Simulation summary

- thermal ALD of MoSi2 on Mo/Si-terminated tetragonal MoSi2(110) from MoF5, then SiH4, doses: 10 Pa for 2 s then 100 Pa for 10 s, with 5 s purges: a mean-field microkinetic model on rev-vdW-DF2 (worse than guessing on published processes) (remark: this model missed its lab check; growth from the precursor alone may be false; some by-products' volatility is assumed; by-products leave only because the model's crowding weakens their binding; self-limited growth; the amount may depend on the film's assumed reach) net Mo growth per cycle (200 °C) 3.8 atoms/nm², net Si growth per cycle (200 °C) 7.7 atoms/nm², net Mo growth per cycle (300 °C) 5.1 atoms/nm², net Si growth per cycle (300 °C) 10 atoms/nm², net Mo growth per cycle (400 °C) 12 atoms/nm², net Si growth per cycle (400 °C) 24 atoms/nm²